DFT results

Crystal  Space group  Theory  Energy of formation [eV/atom]
Zr3C2N  #182  PET-OMat-S (machine-learned potential)  -1.08
Zr2NbO6  #164  SevenNet-0 (machine-learned potential)  -2.97